At the r²SCAN+rVV10 level, PbBi2(TeO6)(SeO4)2 (space group No. 163) shows a bulk modulus K of 53 GPa.